First-principles data

Q: What does HSE give for Fe2TiO5 (space group C2)?
A: The HSE06-calculated average altermagnetic (AM) splitting of opposite-spin bands is 0.056 eV.

Q: What does r²SCAN+rVV10 give for LaNbV2Se5 (space group P4/nbm)?
A: The cell volume per atom is 21.3 Å^3/atom.